DFT results

WC (P6̄m2), Co diffusion by exchange with a vacancy, on the C sublattice, in a pair with one C vacancy by PBEsol on r²SCAN geometries (remark: the same calculation in r2SCAN missed its lab check) → activation energy of diffusion at a fixed vacancy concentration 2.18 eV
TiSi2 (Fddd), Ru migration by the vacancy mechanism, on Ti's site, paired with a vacancy of Ti, axes a < b < c by RPBE on r²SCAN geometries (remark: the same calculation in r2SCAN missed its lab check; an upper bound) → activation energy of diffusion at a fixed vacancy concentration 3.60 eV
Mo₂C (Pbcn), W diffusion by exchange with a vacancy, substituting for Mo, with an Mo vacancy partner, cell setting a < c < b by PBEsol on r²SCAN geometries (remark: the same calculation in r2SCAN missed its lab check) → activation energy of diffusion at a fixed vacancy concentration 2.77 eV
Al₃Sc (Pm3̄m), Ir diffusion by exchange with a vacancy, on the Al sublattice, in a pair with one Al vacancy by r²SCAN (remark: this method missed its lab check) → activation energy of diffusion at a fixed vacancy concentration 1.99 eV
NiSi (Pnma), Co diffusion by exchange with a vacancy, Si-substitutional, in a pair with V_Si, axes chosen so that c > a > b by r²SCAN (remark: this method missed its lab check; an upper bound) → activation energy of diffusion at a fixed vacancy concentration 1.16 eV
Mo2N (I41/amd), Ni migration by the vacancy mechanism, on Mo's site, paired with a vacancy of Mo by r²SCAN (remark: this method missed its lab check; the host's order may not be its lowest; the perfect host can distort, which makes this less sure; may not be converged with the cell's size; a lower path may be missing) → activation energy of diffusion at a fixed vacancy concentration 2.81 eV
WSi2 (I4/mmm), Ti migration by the vacancy mechanism, on W's site, paired with a vacancy of W by r²SCAN (remark: this method missed its lab check; may not be converged with the cell's size; an upper bound) → activation energy of diffusion at a fixed vacancy concentration 6.89 eV
HfN (Fm-3m), Ru migration by the vacancy mechanism, on Hf's site, paired with a vacancy of Hf by RPBE on r²SCAN geometries (remark: the same calculation in r2SCAN missed its lab check; a lower path may be missing) → activation energy of diffusion at a fixed vacancy concentration 2.50 eV